DFT results

| Crystal | Case | Functional | Remark | Result |
|---|---|---|---|---|
| reaction Al(dmap)Cl* → Al(dmap)* + Cl* on Al-terminated θ-CuAl2(001) | dmap: 1-dimethylamino-2-propoxide | harmonic transition-state theory on r2SCAN+rVV10//rev-vdW-DF2 | the same calculation in rev-vdW-DF2 missed its lab check on barriers; the surface itself rearranges; an earlier saddle may be higher | log10 of the forward rate constant in s⁻¹ at 200 °C 6.2; log10 of the forward rate constant in s⁻¹ at 300 °C 7.3; log10 of the forward rate constant in s⁻¹ at 400 °C 8.0; log10 of the reverse reaction rate per site in s⁻¹ at unit coverages and 300 °C 10.5 |
| 2H-tungsten diselenide | substitutional barium impurity at the tungsten site | HSE | - | r_min(Ba–Se), charge state q = 0 2.82 Å; off-centre displacement of the Ba atom at charge 0 0.36 Å; r_min(Ba–Se), charge state q = -1 2.85 Å; off-centre displacement of the Ba atom at charge -1 0.08 Å |